Simulation summary

compound; symmetry; case; functional; density of states within about 0.4 eV of the Fermi energy [states/eV per atom]
TiNbB₂; #38; Ta on the Ti site (Ta_Ti), 1 in 7; DFT (LDA); 0.389
CoNiSi₄; #166; Sn on the Si site (Sn_Si) (10-fold site), 6.25% Sn; DFT (LDA); 0.203